First-principles data

crystal; space group; case; method; volume [Å³/atom]
orthorhombic Zr₂TaVGe₂; Immm, orthorhombic; -; DFT (PBEsol); 17.2
CuCdGe2As4; I-4; +2.4% biaxial strain in the (001) plane; DFT (PBEsol); 23.4
rhombohedral Ga₇As₄Sb₃; R3, rhombohedral; -; PBEsol0; 24.4
LaHfNO2; Pmma; at 2.5 GPa; DFT (r2SCAN); 13.8
tetragonal V₄Nb₅; I4/mmm, tetragonal; -; DFT (PBEsol); 15.5
orthorhombic LiCa₅Zn₅Sn; Imm2, orthorhombic; -; hybrid DFT (HSE06); 24.3
monoclinic Mo₄W₅; C2/m, monoclinic; -3% biaxial strain in the (001) plane; EAM (force field); 15.3
monoclinic Ge₄SSe₃; Pm, monoclinic; -; r2SCAN+rVV10; 23.1